{"compound": "monoclinic zirconium dioxide", "system": "La(Zr)-V(O) complex, q = +1, 3-fold coordinated O site, host O–Zr bond lengths 2.05–2.16 Å", "method": "r2SCAN", "remark": "such values missed their lab check", "O 1s XPS binding energy shift from the pristine host (initial-state approximation, one atom 4.7 Å away from the defect center) [eV]": 0.33, "O 1s XPS binding energy shift from the pristine host (initial-state approximation, one atom 5.0 Å away from the defect center) [eV]": 0.63}
{"compound": "hexagonal La2O3", "space_group": "P-3m1", "system": "Hf on La's site next to Hf on La's site, charge +2, on the O site with 4 La at 2.37 to 2.45 Å", "method": "r2SCAN", "remark": "such values missed their lab check", "initial-state EB(defective) − EB(pristine) for O 1s, averaged over 2 atoms 1.4 Å from the defect center [eV]": 0.71, "initial-state EB(defective) − EB(pristine) for O 1s, averaged over 2 atoms 2.5 Å from the defect center [eV]": 0.32, "initial-state EB(defective) − EB(pristine) for O 1s, averaged over 2 atoms 2.8 Å from the defect center [eV]": 0.53, "initial-state EB(defective) − EB(pristine) for O 1s, averaged over 4 atoms 3.4 Å from the defect center [eV]": 0.41, "initial-state EB(defective) − EB(pristine) for O 1s, averaged over 2 atoms 5.2 Å from the defect center [eV]": -0.12}
{"compound": "beta-gallium(III) oxide", "system": "Al(Ga)-Ge(Ga) complex, charge state +1, at two Ga sites coordinated by 6 O at 1.94–2.07 Å and 4 O at 1.84–1.87 Å, respectively", "method": "r2SCAN", "remark": "such values missed their lab check", "O 1s XPS binding energy shift from the pristine host (initial-state approximation, one atom 0.8 Å away from the defect center) [eV]": 0.95, "O 1s BE(defective) − BE(pristine), initial state only, 2-atom mean for the lower-valued of 2 kinds of site at 2.2 Å from the defect centre [eV]": 0.18, "initial-state chemical shift of the oxygen 1s binding energy, referenced to the perfect lattice, for the atom with the higher value of 2 distinct kinds lying 2.2 Å from the centre of the defect [eV]": 1.02, "oxygen 1s initial-state core-level shift (CLS) in binding energy with respect to the pristine crystal, for the one atom with the lower value among 2 inequivalent types 2.9 Å from the center of the defect [eV]": 0.16, "initial-state chemical shift of the oxygen 1s binding energy, referenced to the perfect lattice, for the atom with the higher value of 2 distinct kinds lying 2.9 Å from the centre of the defect [eV]": 0.31, "O 1s XPS binding energy shift from the pristine host (initial-state approximation, one atom 3.0 Å away from the defect center) [eV]": 1.06}
{"compound": "monoclinic hafnia", "system": "La(Hf)-Cu(i) complex, defect charge of +2", "method": "r2SCAN", "remark": "such values missed their lab check", "O 1s XPS binding energy shift from the pristine host (initial-state approximation, one atom 3.3 Å away from the defect center) [eV]": -0.09, "O 1s XPS binding energy shift from the pristine host (initial-state approximation, one atom 3.4 Å away from the defect center) [eV]": 0.48, "O 1s XPS binding energy shift from the pristine host (initial-state approximation, one atom 3.5 Å away from the defect center) [eV]": 0.63, "O 1s XPS binding energy shift from the pristine host (initial-state approximation, one atom 3.6 Å away from the defect center) [eV]": 1.75, "O 1s XPS binding energy shift from the pristine host (initial-state approximation, one atom 3.9 Å away from the defect center) [eV]": 0.08, "O 1s XPS binding energy shift from the pristine host (initial-state approximation, one atom 4.2 Å away from the defect center) [eV]": 0.03}